Calculations on Pd3Pt (space group I4/mmm) with r2SCAN meta-GGA yield a per-atom electron population of the occupied Pd(4d) states of 9.2, a normalized first moment of the occupied Pd 4d projected density of states about E_F of -2.72 eV, a per-atom electron population of the occupied Pt(5d) states of 8.9 and a normalized first moment of the occupied Pt 5d projected density of states about E_F of -3.01 eV.

Calculations on AlGa4Mn (space group I4/mcm, #140) with r2SCAN meta-GGA yield a per-atom electron population of the occupied Mn(3d) states of 5.9, a normalized first moment of the occupied Mn 3d projected density of states about E_F of -2.32 eV, a per-atom electron population of the occupied Ga(4s) states of 1.1, a normalized first moment of the occupied Ga 4s projected density of states about E_F of -5.91 eV, a per-atom electron population of the occupied Ga(4p) states of 2.0 and a normalized first moment of the occupied Ga 4p projected density of states about E_F of -3.75 eV.

With r2SCAN meta-GGA, we obtain for AlGa4Rh (space group I4/mcm, #140) a per-atom electron population of the occupied Al(3p) states of 1.9 and a normalized first moment of the occupied Al 3p projected density of states about E_F of -4.48 eV.

Calculations on AsMn2Sb (space group P-6m2, #187) with r2SCAN meta-GGA yield a per-atom electron population of the occupied As(4s) states of 1.8, a normalized first moment of the occupied As 4s projected density of states about E_F of -11.37 eV, a per-atom electron population of the occupied As(4p) states of 4.0 and a normalized first moment of the occupied As 4p projected density of states about E_F of -3.46 eV.

Calculations on B2MoO6Sr (space group R-3, #148) with r²SCAN+U yield a per-atom electron population of the occupied Mo(4d) states of 3.7, a molybdenum 4d band centre (filled states only, valence band top at zero) of -3.65 eV, a per-atom electron population of the occupied B(2p) states of 1.0, a boron 2p band centre (filled states only, valence band top at zero) of -5.60 eV, a per-atom electron population of the occupied O(2p) states of 5.0 and an oxygen 2p band centre (filled states only, valence band top at zero) of -3.93 eV.

With r2SCAN meta-GGA, we obtain for CNiRu2Y (space group P4/mmm, #123) a per-atom electron population of the occupied Y(4d) states of 2.1, a normalized first moment of the occupied Y 4d projected density of states about E_F of -2.71 eV, a per-atom electron population of the occupied Ni(3d) states of 8.7, a normalized first moment of the occupied Ni 3d projected density of states about E_F of -2.30 eV, a per-atom electron population of the occupied Ru(4d) states of 7.2 and a normalized first moment of the occupied Ru 4d projected density of states about E_F of -2.43 eV.

Calculations on La3PtAg (space group P-1) with r2SCAN meta-GGA yield a per-atom electron population of the occupied Ag(4d) states of 9.7 and a normalized first moment of the occupied Ag 4d projected density of states about E_F of -4.93 eV.

With r2SCAN meta-GGA, we obtain for B4Mo3Nb3 (space group Amm2, #38) a per-atom electron population of the occupied Nb(4d) states of 4.1, a normalized first moment of the occupied Nb 4d projected density of states about E_F of -3.38 eV, a per-atom electron population of the occupied Mo(4d) states of 5.1, a normalized first moment of the occupied Mo 4d projected density of states about E_F of -3.17 eV, a per-atom electron population of the occupied B(2p) states of 2.5 and a normalized first moment of the occupied B 2p projected density of states about E_F of -4.07 eV.

With r2SCAN meta-GGA, we obtain for Rb2CdCr2O8·2H2O (space group P-1, #2) a per-atom electron population of the occupied O(2p) states of 4.8, an oxygen 2p band centre (filled states only, valence band top at zero) of -2.14 eV, a per-atom electron population of the occupied H(1s) states of 0.3 and a hydrogen 1s band centre (filled states only, valence band top at zero) of -6.90 eV.

Calculations on LaPdAs (space group P63/mmc) with r2SCAN meta-GGA yield a per-atom electron population of the occupied La(5d) states of 1.9, a normalized first moment of the occupied La 5d projected density of states about E_F of -3.27 eV, a per-atom electron population of the occupied La(4f) states of 0.2, a normalized first moment of the occupied La 4f projected density of states about E_F of -2.34 eV, a per-atom electron population of the occupied Pd(4d) states of 9.3 and a normalized first moment of the occupied Pd 4d projected density of states about E_F of -3.68 eV.

Calculations on BiCLa2Y (space group P4/mmm, #123) with r²SCAN+rVV10 yield a per-atom electron population of the occupied La(5d) states of 2.2, a per-atom electron population of the occupied La(4f) states of 0.2, a normalized first moment of the occupied La 4f projected density of states about E_F of -1.71 eV, a per-atom electron population of the occupied Y(4d) states of 1.8, a per-atom electron population of the occupied C(2p) states of 3.2 and a normalized first moment of the occupied C 2p projected density of states about E_F of -2.22 eV.

With r²SCAN+rVV10, we obtain for (NH4)2C6O8N6 (space group C2/m) a per-atom electron population of the occupied C(2p) states of 2.4, a carbon 2p band centre (filled states only, valence band top at zero) of -5.67 eV, a per-atom electron population of the occupied H(1s) states of 0.5, a hydrogen 1s band centre (filled states only, valence band top at zero) of -7.95 eV, a per-atom electron population of the occupied O(2p) states of 4.4 and an oxygen 2p band centre (filled states only, valence band top at zero) of -4.06 eV.

With r2SCAN meta-GGA, we obtain for CCl2La4N (space group P2/m, #10) a per-atom electron population of the occupied La(5d) states of 1.9, a normalized first moment of the occupied La 5d projected density of states about E_F of -2.27 eV, a per-atom electron population of the occupied La(4f) states of 0.2, a normalized first moment of the occupied La 4f projected density of states about E_F of -2.32 eV, a per-atom electron population of the occupied C(2p) states of 3.0 and a normalized first moment of the occupied C 2p projected density of states about E_F of -1.80 eV.

With r²SCAN+rVV10, we obtain for C21H15NO3 (space group P-1, #2) a per-atom electron population of the occupied C(2p) states of 2.7, a carbon 2p band centre (filled states only, valence band top at zero) of -5.12 eV, a per-atom electron population of the occupied H(1s) states of 0.7, a hydrogen 1s band centre (filled states only, valence band top at zero) of -6.02 eV, a per-atom electron population of the occupied O(2p) states of 4.4 and an oxygen 2p band centre (filled states only, valence band top at zero) of -4.86 eV.

Calculations on C4La2Mn (space group Ibam, #72) with r2SCAN meta-GGA yield a per-atom electron population of the occupied C(2p) states of 3.1 and a normalized first moment of the occupied C 2p projected density of states about E_F of -4.58 eV.

With r2SCAN meta-GGA, we obtain for La2PtZn2 (space group C2/m, #12) a per-atom electron population of the occupied Zn(3d) states of 9.9 and a normalized first moment of the occupied Zn 3d projected density of states about E_F of -7.41 eV.

With r²SCAN+rVV10, we obtain for Br5In2MgTl (space group Cmc2_1, #36) a per-atom electron population of the occupied Br(4p) states of 5.5 and a bromine 4p band centre (filled states only, valence band top at zero) of -2.48 eV.

With r²SCAN+rVV10, we obtain for Ag3Bi2Cs3 (space group R-3m, #166) a per-atom electron population of the occupied Bi(6p) states of 4.3 and a bismuth 6p band centre (filled states only, valence band top at zero) of -1.04 eV.

Calculations on CuGePd5 (space group C2/c, #15) with r2SCAN meta-GGA yield a per-atom electron population of the occupied Ge(4p) states of 2.6 and a normalized first moment of the occupied Ge 4p projected density of states about E_F of -4.49 eV.

Calculations on AgAlP2S6 (space group Fdd2, #43) with r2SCAN meta-GGA yield a per-atom electron population of the occupied Ag(4d) states of 9.9, a silver 4d band centre (filled states only, valence band top at zero) of -2.52 eV, a per-atom electron population of the occupied Al(3p) states of 1.7, a per-atom electron population of the occupied P(3p) states of 2.9, a per-atom electron population of the occupied S(3p) states of 4.6 and a sulfur 3p band centre (filled states only, valence band top at zero) of -2.81 eV.

Calculations on NaFe(SeO3)2 (space group Pnma) with r²SCAN+U yield a per-atom electron population of the occupied Fe(3d) states of 5.6, an iron 3d band centre (filled states only, valence band top at zero) of -5.86 eV, a per-atom electron population of the occupied Se(4p) states of 2.1, a selenium 4p band centre (filled states only, valence band top at zero) of -4.89 eV, a per-atom electron population of the occupied O(2p) states of 5.0 and an oxygen 2p band centre (filled states only, valence band top at zero) of -2.77 eV.

With r2SCAN meta-GGA, we obtain for Mn (space group I4/mmm, #139) a per-atom electron population of the occupied Mn(3d) states of 5.6 and a normalized first moment of the occupied Mn 3d projected density of states about E_F of -3.59 eV.

Calculations on Ga2Ni3Zr (space group P6_3/mmc, #194) with r2SCAN meta-GGA yield a per-atom electron population of the occupied Zr(4d) states of 3.1, a normalized first moment of the occupied Zr 4d projected density of states about E_F of -2.60 eV, a per-atom electron population of the occupied Ni(3d) states of 8.8, a normalized first moment of the occupied Ni 3d projected density of states about E_F of -2.22 eV, a per-atom electron population of the occupied Ga(4s) states of 1.2 and a normalized first moment of the occupied Ga 4s projected density of states about E_F of -7.28 eV.

With r²SCAN+rVV10, we obtain for KAg2NbSe4 (space group Ama2) a per-atom electron population of the occupied Se(4p) states of 4.6 and a selenium 4p band centre (filled states only, valence band top at zero) of -2.51 eV.

With r²SCAN+U, we obtain for In2O6Pu (space group P4_2/mnm, #136) a per-atom electron population of the occupied In(5s) states of 0.5, an indium 5s band centre (filled states only, valence band top at zero) of -5.25 eV, a per-atom electron population of the occupied In(5p) states of 0.6, an indium 5p band centre (filled states only, valence band top at zero) of -3.41 eV, a per-atom electron population of the occupied Pu(6d) states of 1.5 and a plutonium 6d band centre (filled states only, valence band top at zero) of -3.49 eV.

Calculations on Au2F (space group C2, #5) with r2SCAN meta-GGA yield a per-atom electron population of the occupied Au(5d) states of 9.6, a normalized first moment of the occupied Au 5d projected density of states about E_F of -3.41 eV, a per-atom electron population of the occupied F(2p) states of 5.7 and a normalized first moment of the occupied F 2p projected density of states about E_F of -3.67 eV.

Calculations on Pr6N3S4Br (space group Pnma) with r2SCAN meta-GGA yield a per-atom electron population of the occupied Br(4p) states of 5.4 and a bromine 4p band centre (filled states only, valence band top at zero) of -3.43 eV.

Calculations on Nb14SnTi (space group P4/mmm, #123) with r2SCAN meta-GGA yield a per-atom electron population of the occupied Sn(5p) states of 2.9 and a normalized first moment of the occupied Sn 5p projected density of states about E_F of -3.34 eV.

With r2SCAN meta-GGA, we obtain for SrPdZn2Ga (space group Imm2) a per-atom electron population of the occupied Pd(4d) states of 9.5, a normalized first moment of the occupied Pd 4d projected density of states about E_F of -3.04 eV, a per-atom electron population of the occupied Zn(3d) states of 10, a normalized first moment of the occupied Zn 3d projected density of states about E_F of -7.37 eV, a per-atom electron population of the occupied Ga(4s) states of 1.5 and a normalized first moment of the occupied Ga 4s projected density of states about E_F of -6.36 eV.

With r2SCAN meta-GGA, we obtain for Gd3NSe3 (space group Pnma, #62) a per-atom electron population of the occupied Gd(5d) states of 1.5, a gadolinium 5d band centre (filled states only, valence band top at zero) of -2.28 eV, a per-atom electron population of the occupied Gd(4f) states of 7.1, a gadolinium 4f band centre (filled states only, valence band top at zero) of -4.28 eV, a per-atom electron population of the occupied N(2p) states of 4.0 and a nitrogen 2p band centre (filled states only, valence band top at zero) of -1.63 eV.

With r2SCAN meta-GGA, we obtain for Sr3AlSbO7 (space group I4mm) a per-atom electron population of the occupied Al(3p) states of 0.7, an aluminum 3p band centre (filled states only, valence band top at zero) of -3.65 eV, a per-atom electron population of the occupied Sb(5s) states of 0.6, an antimony 5s band centre (filled states only, valence band top at zero) of -9.58 eV, a per-atom electron population of the occupied Sb(5p) states of 1.0 and an antimony 5p band centre (filled states only, valence band top at zero) of -6.41 eV.

Calculations on Gd2IrPb (space group P4/mmm, #123) with r2SCAN meta-GGA yield a per-atom electron population of the occupied Gd(5d) states of 2.1, a normalized first moment of the occupied Gd 5d projected density of states about E_F of -2.61 eV, a per-atom electron population of the occupied Gd(4f) states of 7.1, a normalized first moment of the occupied Gd 4f projected density of states about E_F of -5.49 eV, a per-atom electron population of the occupied Ir(5d) states of 8.0 and a normalized first moment of the occupied Ir 5d projected density of states about E_F of -2.81 eV.